Substitutional H on the N site (HN) in BN (F-43m) (1 x 10^20 uncharged defects per cm³ at 300 K, hydrogen relaxed away from the ideal site, within the RTA) was studied in PBEsol (partly with r²SCAN force constants) + T-matrix and Boltzmann transport (remark: the same calculation in r2SCAN missed its lab check; from a small supercell, whose images affect the defect strongly; rough, as a distortion around the defect is nearly unstable), where its frequency up to which the spectral thermal conductivity integrates to 50% of κ_lat equals 6.4 THz and its phonon mean free path ℓ at which the normalised accumulated κ is 50% equals 150 nm.

W on In's site in wurtzite InN (P63mc) (charge +3, no free-carrier scattering, 1e20 defects/cm³, 300 K, relaxation-time approximation) was studied in PBEsol (partly with r²SCAN force constants) + T-matrix and Boltzmann transport (remark: the same calculation in r2SCAN missed its lab check on dopants that give free carriers; the defect's scattering is probably a little low; from a small supercell, whose images affect the defect strongly; the host's gap nearly or wholly closes in this functional), where its frequency up to which the spectral thermal conductivity integrates to 50% of κ_lat equals 1.4 THz and its phonon mean free path ℓ at which the normalised accumulated κ is 50% equals 440 nm.

Substitutional Mn on the Zn site (MnZn) in ZnInGaO4 (R3m) (modeled as ordered, 1 x 10^20 defects per cm^3 of charge +3 and 2 unpaired spins, ignoring phonon scattering by free carriers, within the RTA at 300 K) was studied in HSE06 (partly with r²SCAN force constants) + T-matrix and Boltzmann transport (remark: the same calculation in r2SCAN missed its lab check on dopants that give free carriers; the defect's scattering is probably a little low; leaves out scattering by the defect's spin or reorientation; the real, disordered material conducts heat much less well), where its frequency up to which the spectral thermal conductivity integrates to 50% of κ_lat equals 1.3 THz and its phonon mean free path ℓ at which the normalised accumulated κ is 50% equals 240 nm.

Mo on B's site in zinc-blende BP (F-43m) (neutral, 1 unpaired electron, 1e20 defects/cm³, 300 K, relaxation-time approximation) was studied in r²SCAN + T-matrix and Boltzmann transport (remark: this method missed its lab check; leaves out scattering by the defect's spin or reorientation; rough, as its electronic state depends on the k-points), where its frequency up to which the spectral thermal conductivity integrates to 50% of κ_lat equals 5.3 THz and its phonon mean free path ℓ at which the normalised accumulated κ is 50% equals 93 nm.

Substitutional B on the Ga site (BGa) in alpha-Ga2O3 (q = +4, B relaxed off-site, no electron–phonon scattering, defect density 1e20 cm⁻³, T = 300 K, relaxation time approximation) was studied in PBEsol (partly with r²SCAN force constants) + T-matrix and Boltzmann transport (remark: the same calculation in r2SCAN missed its lab check on dopants that give free carriers; the defect's scattering is probably a little low; rough, as an atom is too loosely held to be harmonic), where its frequency up to which the spectral thermal conductivity integrates to 50% of κ_lat equals 2.8 THz and its phonon mean free path ℓ at which the normalised accumulated κ is 50% equals 19 nm.

Tellurium vacancies in ZnTe (F-43m) (charge state +2, free-carrier scattering neglected, defect concentration 1 × 10²⁰ cm⁻³, T = 300 K, RTA) was studied in HSE06 (partly with r²SCAN force constants) + T-matrix and Boltzmann transport (remark: the same calculation in r2SCAN missed its lab check on dopants that give free carriers; the defect's scattering is probably a little low; a lower structure may have been missed; this charge state may not be the stable one), where its frequency up to which the spectral thermal conductivity integrates to 50% of κ_lat equals 0.86 THz and its phonon mean free path ℓ at which the normalised accumulated κ is 50% equals 150 nm.

Within r²SCAN + T-matrix and Boltzmann transport, substitutional Re on the C site (ReC) in 4H-SiC (4H polytype, quasi-cubic (k) C site, charge state +1, 2 unpaired electrons, Re relaxed off-site, no free-carrier scattering, 1×10²⁰ cm⁻³, 300 K, RTA) (remark: this method missed its lab check on dopants that give free carriers; the defect's scattering is probably a little low; leaves out scattering by the defect's spin or reorientation) is found to have a frequency up to which the spectral thermal conductivity integrates to 50% of κ_lat of 2.6 THz and a phonon mean free path ℓ at which the normalised accumulated κ is 50% of 160 nm.

Within r²SCAN + T-matrix and Boltzmann transport, substitutional Cl on the Sb site (ClSb) in zinc blende AlSb (within the RTA at T = 300 K, neutral vacancy-interstitial-type complex with chlorine off-center, concentration 1x10^20 cm^-3) (remark: this method missed its lab check) is found to have a frequency up to which the spectral thermal conductivity integrates to 50% of κ_lat of 0.92 THz and a phonon mean free path ℓ at which the normalised accumulated κ is 50% of 400 nm.

Within PBEsol (partly with r²SCAN force constants) + T-matrix and Boltzmann transport, oxygen vacancies in tetragonal GeO2 (1e20 neutral defects per cm³ at 300 K, in the relaxation time approximation) (remark: the same calculation in r2SCAN missed its lab check; a lower structure may have been missed; this charge state may not be the stable one) is found to have a frequency up to which the spectral thermal conductivity integrates to 50% of κ_lat of 4.2 THz and a phonon mean free path ℓ at which the normalised accumulated κ is 50% of 26 nm.

Substitutional Cr on the Al site (CrAl) in w-AlN (charge state 0, 3 unpaired spins, defect concentration 1e20 cm⁻³, at 300 K in the relaxation time approximation) was studied in r²SCAN + T-matrix and Boltzmann transport (remark: this method missed its lab check; leaves out scattering by the defect's spin or reorientation), where its frequency up to which the spectral thermal conductivity integrates to 50% of κ_lat equals 4.4 THz and its phonon mean free path ℓ at which the normalised accumulated κ is 50% equals 97 nm.

Within r²SCAN + T-matrix and Boltzmann transport, a substitutional Rh atom (RhSi) in diamond cubic Si (Fd-3m) (charge state q = 0, spin S = 1/2, defect density 1×10²⁰ cm⁻³, relaxation time approximation at 300 K) (remark: this method missed its lab check; leaves out scattering by the defect's spin or reorientation; rough, as its electronic state depends on the k-points) is found to have a frequency up to which the spectral thermal conductivity integrates to 50% of κ_lat of 3.9 THz and a phonon mean free path ℓ at which the normalised accumulated κ is 50% of 71 nm.

Within r²SCAN + T-matrix and Boltzmann transport, Au on Si's site in zinc-blende GeSi (F-43m) (ordered model, charge +1, no free-carrier scattering, 1e20 defects/cm³, 300 K, relaxation-time approximation) (remark: this method missed its lab check on dopants that give free carriers; rough, as its electronic state depends on the k-points; the real, disordered material conducts heat much less well; sensitive to a small gap between the defect's levels) is found to have a frequency up to which the spectral thermal conductivity integrates to 50% of κ_lat of 3.1 THz and a phonon mean free path ℓ at which the normalised accumulated κ is 50% of 30 nm.

Within HSE06 (partly with r²SCAN force constants) + T-matrix and Boltzmann transport, substitutional Cd on the Si site (CdSi) in β-Si3N4 (charge state -2, free-carrier scattering neglected, defect concentration 1 × 10²⁰ cm⁻³, T = 300 K, RTA) (remark: the same calculation in r2SCAN missed its lab check on dopants that give free carriers; the defect's scattering is probably a little low; this method makes the pure crystal's conductivity far too high) is found to have a frequency up to which the spectral thermal conductivity integrates to 50% of κ_lat of 4.5 THz and a phonon mean free path ℓ at which the normalised accumulated κ is 50% of 50 nm.